Computed values

PBEsol (partly with r2SCAN force constants) + T-matrix and Boltzmann transport predicts that Ag substituting for Si in 4H-silicon carbide (4H phase, Si h-site, charge q = 0, 3 unpaired spins, defect density 1e20 cm⁻³, isotropic average) (remark: the same calculation in r2SCAN missed its lab check; leaves out scattering by the defect's spin or reorientation; from a small supercell, whose images affect the defect strongly) has a κph at 300 K for a 20 nm phonon-boundary scattering length of 24.4 W/mK, a κph at 300 K for a 100 nm phonon-boundary scattering length of 51.3 W/mK and a κph at 300 K for a 1000 nm phonon-boundary scattering length of 82.3 W/mK.